r2SCAN gives ordered Cs$_{0.5}$Rb$_{0.5}$CuS$_2$ [Amm2, No. 38] ((3+3) SL) an average distance between Rb and its 8 nearest neighbours of 3.573 Å.